r²SCAN gives FeOsB4 (Pmn21) a cell volume per atom of 8.1 Å3/atom.
PBE predicts that Cs3Ac2Cl9 (R3m) has a cell volume per atom of 42.0 Å3/atom.